crystal; space group; system; method; calculated largest gap near E_F [eV]; calculated highest occupied to lowest unoccupied eigenvalue gap [eV]; expt.
SiGe; Cm; Bi substituting for Ge (next to 1 Ge and 3 Si), 1 in 18; GGA-PBEsol; 0.321; 0.000; Si0.5Ge0.5 (alloy, amorphous): optical gap 1.43 eV (film, hydrogenated a-Si,Ge:H, about 50 at.% Ge, magnetron sputtered, Tauc plot)
trigonal ordered Ga0.5Al0.5N; P3m1, No. 156; -; revPBE; 2.701; 2.701; -